Calculated properties

Formula & Space group & Case & Functional & Remark & Result & experiment \\
\hline
Zr$_2$GeSi$_2$ & C2/c, #15 & - & LDA & doubtful: it includes the strain energy of another functional's geometry & formation energy -0.68 eV per atom & - \\
ZnMg$_2$O$_3$ & Immm, #71 & - & PBEsol & - & volume 9.5 Å³ per atom & - \\
AlZn$_2$CuY$_4$ & R-3m, #166 & - & PBEsol & - & formation energy -0.34 eV per atom & - \\
Mo$_3$WTa & I4mm, #107 & - & PBEsol & - & volume 15.8 Å³ per atom & - \\
TaTi$_5$N$_6$ & P-3m1, #164 & - & HSE06 & - & calculated band gap 0.00 eV & - \\
ordered MoSSe$_{0.5}$Te$_{0.5}$ & Cm, #8 & - & r²SCAN+D3(BJ) & - & lattice constant a 13.05 Å; lattice constant b 3.292 Å; lattice constant c 5.691 Å; density 6.345 g/cm³; mean distance to the nearest neighbour 2.478 Å; β of the conventional cell 98.08 ° & - \\
IrCoRu$_2$Mo$_2$Si$_6$ & Fmm2, #42 & +2.4% shear strain between [010] and [001] & HISS & - & calculated band gap 0.00 eV & - \\
GaMoOBr$_4$ & C2, #5 & - & rVV10 & - & largest spin moment on one atom 0.463 μB & - \\
SnCdPb$_2$Se$_4$ & R3m, #160 & -0.8% uniaxial strain along [0001] & vdW-DF-cx & - & calculated band gap 0.25 eV & - \\
AlIn$_2$SbAs$_2$ & P3m1, #156 & - & HSE06 & doubtful: it includes the strain energy of another functional's geometry & formation energy -0.34 eV per atom & - \\
CsLi2Sb & R-3m & - & HSE06 & - & calculated band gap 1.22 eV & - \\
PdNiCo$_4$Y$_6$ & I4/mmm, #139 & - & PBEsol+DMFT & - & largest lasting moment of a d shell in the paramagnet 0.554 μB; largest instantaneous moment of a d shell 1.521 μB; mass enhancement of the quasiparticles 2.006 & - \\
mercury(II) bromide & P3m1, #156 & - & r²SCAN+rVV10 & - & formation energy -0.73 eV per atom & HgBr2 (orthorhombic, Cmc21): formation enthalpy = -170.7 kJ/mol (298.15 K) \\
GaAl$_2$Pt$_9$ & P-3m1, #164 & - & AM05 & - & density of states within about 0.4 eV of the Fermi level 0.581 states/eV per atom & - \\
ordered In$_{0.5}$Ga$_{0.25}$Al$_{0.25}$P & Pm, #6 & - & HISS+SOC & - & calculated band gap 2.12 eV & In0.5Ga0.25Al0.25P (alloy, F-43m): band gap = 2.25 eV (disordered alloy, at direct-indirect crossover composition) \\
ordered Sc$_{0.4}$In$_{0.4}$Al$_{0.2}$N & R-3m, #166 & at 4.5 GPa & PBEsol & - & lowest optical phonon at the zone centre (negative if imaginary) 98.45 cm⁻¹; mean lattice thermal conductivity at 300 K 10.47 W/(m K); lattice thermal conductivity across the c axis at 300 K 11.91 W/(m K); lattice thermal conductivity along the c axis at 300 K 7.610 W/(m K); mean lattice thermal conductivity at 300 K with a single isotope of each element 10.48 W/(m K) & - \\
AgAuF$_6$ & P312, #149 & - & r²SCAN-L & - & electron effective mass 1.30 electron masses & - \\
Lu$_2$Ba$_2$O$_5$ & P4/mmm, #123 & -3% biaxial strain in the (001) plane & r²SCAN & - & mean electronic relative permittivity 4.052; long-wavelength refractive index (mean over directions) 2.013; birefringence (extraordinary less ordinary index) 0.025 & - \\
CaHOAt & C2/m & - & r²SCAN & - & formation energy -2.01 eV per atom & - \\
Ca3CdRu2Zn6 & R3m & - & r²SCAN & - & density of states within about 0.4 eV of the Fermi level 0.401 states/eV per atom; highest zone-centre vibration of the computed cell 233.6 cm⁻¹; energy of mixing from Ca2RuZn3 and Cd2RuZn3 in the R-3m structure -31.41 meV/atom & - \\
ordered In$_{0.4}$Ga$_{0.6}$P$_{0.6}$As$_{0.4}$ & R3m, #160 & - & PBEsol & - & lowest optical phonon at the zone centre (negative if imaginary) 37.16 cm⁻¹; mean lattice thermal conductivity at 300 K 16.63 W/(m K); lattice thermal conductivity across the c axis at 300 K 19.42 W/(m K) & - \\
GaPt$_5$P & P4/mmm, #123 & -4.5% uniaxial strain along [110], other dimensions held & LDA & - & density of states within about 0.2 eV of the Fermi level 0.188 states/eV per atom & - \\
iridium diarsenide & P2$_1$/c, #14 & on the lattice of CoAs2 & evGW0@r²SCAN & - & calculated band gap 1.52 eV & unstrained IrAs2 (arsenopyrite type, P21/c): optical gap = 1.0 eV (powder, 298 K, approximate value, diffuse reflectance) \\
IrMoNb$_2$ & Fm-3m, #225 & - & HSE06 & doubtful: it includes the strain energy of another functional's geometry & formation energy -0.39 eV per atom & - \\
CuPt-ordered InP$_{0.5}$As$_{0.5}$ & R3m, #160 & - & r²SCAN & - & volume 27.1 Å³ per atom & - \\
Cu$_2$ZrSr & P4/mmm, #123 & - & PBEsol & - & volume 20.5 Å³ per atom & - \\
ordered In$_{0.25}$Ga$_{0.75}$P$_{0.5}$As$_{0.5}$ & R3m, #160 & +3.38% shear strain between [0001] and [1-100] & r²SCAN & - & lowest optical phonon at the zone centre (negative if imaginary) 43.40 cm⁻¹ & - \\
B$_2$AsP & P3m1, #156 & 2 + 2 superlattice & r²SCAN & - & volume 12.7 Å³ per atom & - \\
zinc-blende ZnSe & F-43m & at 1 GPa & HSE06 & - & calculated band gap 2.44 eV & ZnSe (F-43m) at ambient pressure: band gap = 2.58 eV (298 K) \\
Li3AgIn2Cl6 & C2 & - & PBEsol & doubtful: the cell and its end members may not have kept one structure & energy of mixing from Li2InCl3 and Ag2InCl3 in the Immm structure 3.721 meV/atom & - \\
ordered K$_{0.5}$Na$_{2.5}$H$_2$F & Cm, #8 & - & PBEsol & - & mean electronic relative permittivity 2.712; long-wavelength refractive index (mean over directions) 1.647 & - \\
oxygen & P4$_2$/mnm, #136 & at 3 GPa & LDA & - & lowest optical phonon at the zone centre (negative if imaginary) 79.03 cm⁻¹ & - \\